DFT results

At the PBEsol level, the Σ = 5 [001] symmetric tilt boundary on (310) in face-centered cubic Cu (laterally clamped tension normal to the boundary at 0 K, bicrystal with 40 sites, least width 3.6 Å, boundary spacing 12 Å, 520 eV energy cutoff, clean bicrystal length as gauge length, tension counted positive) shows a normal stress at 0% strain of 1.0 GPa, a normal stress at 3% strain of 6.2 GPa, a normal stress at 6% strain of 10.4 GPa, a normal stress at 9% strain of 13.7 GPa, a normal stress at 12% strain of 16.0 GPa and a normal stress at 15% strain of 18.0 GPa.